DFT results

DFT (PBEsol) run on Mn2Fe2PtNi5 (space group P4mm), +0.5% uniaxial strain along [001] finished: density of states within about 0.2 eV of the Fermi level = 1.007 states/eV per atom, spin polarisation near the Fermi level = -43.70 %, largest spin moment on one atom = 3.360 μB
DFT (PBE) run on TiCoCu2Al2 (space group Amm2) finished: density of states within about 0.2 eV of the Fermi level = 0.537 states/eV per atom
vdW-DF-cx run on WReS3Te (space group P3m1) finished: density of states within about 0.2 eV of the Fermi level = 0.356 states/eV per atom
DFT (PBEsol) run on YTiS3 (space group Pm-3m) (remark: doubtful) finished: density of states within about 0.2 eV of the Fermi level = 0.374 states/eV per atom
DFT (PBE) run on Ga3NPAs (space group P3m1) finished: density of states within about 0.2 eV of the Fermi level = 0.097 states/eV per atom
DFT (PBE) run on Co6SnGeC2 (space group P4/mmm) finished: density of states within about 0.2 eV of the Fermi level = 0.853 states/eV per atom, spin polarisation near the Fermi level = -2.44 %, largest spin moment on one atom = 0.371 μB
revPBE run on FePtPd (space group P3m1) (remark: not the ground state) finished: density of states within about 0.2 eV of the Fermi level = 0.761 states/eV per atom, mean Fermi velocity = 4.590 10⁵ m/s, spin polarisation near the Fermi level = -54.30 %, largest spin moment on one atom = 3.120 μB
DFT (r2SCAN) run on hcp elemental ruthenium, +2.25% biaxial strain in the (10-10) plane finished: density of states within about 0.2 eV of the Fermi level = 0.833 states/eV per atom, mean Fermi velocity = 6.391 10⁵ m/s, energy relative to the unstrained cell = 28.60 meV/atom, mean in-plane stress, positive in tension = 14.45 GPa
DFT (PBE) run on PbSnNb2O6 (space group P4/mmm), +2.4% biaxial strain in the (100) plane finished: density of states within about 0.2 eV of the Fermi level = 0.430 states/eV per atom
DFT (r2SCAN) run on AuAg2Bi2 (space group Cmce), -2.4% biaxial strain in the (100) plane (remark: doubtful) finished: density of states within about 0.2 eV of the Fermi level = 0.436 states/eV per atom
DFT (PBEsol) run on TiWSi4 (space group F222) finished: density of states within about 0.2 eV of the Fermi level = 0.334 states/eV per atom
DFT (PBE) run on TiTaCAl (space group R3m), -3% uniaxial strain along [11-20] finished: density of states within about 0.2 eV of the Fermi level = 0.322 states/eV per atom, mean Fermi velocity = 3.477 10⁵ m/s, energy relative to the unstrained cell = 12.39 meV/atom, uniaxial stress, positive in tension = -9.258 GPa